rev-vdW-DF2 gives cyclo[CH(SiCl)CHCHCHCH] adsorbed on Si-terminated C54-TiSi2(111) (remark: some starts fell apart, so it may be short-lived) a nearest surface Ti distance from adsorbate Si of 2.47 Å, a minimum Si(ads)-Si(surf) bond distance of 2.54 Å, a Cl–Si bond length in the adsorbate of 2.12 Å, a Si–C bond length in the adsorbate of 1.97 Å and a longest C–C bond in the adsorbed species of 1.48 Å.